Calculated properties

With r²SCAN+rVV10, we obtain for the etch step (*Si)3SiH + H2O2(g) → (*Si)2SiH(OH) + *Si(OH) (H2O2 breaking the Si-Si back bond) on H-terminated Si(111) with one H per top-layer Si atom (1.15 nm² slab cell) a change in zero-point energy on adsorption, before reaction of 0.04 eV and a ZPE correction to the reaction energy (separated reactants → product) of 0.08 eV.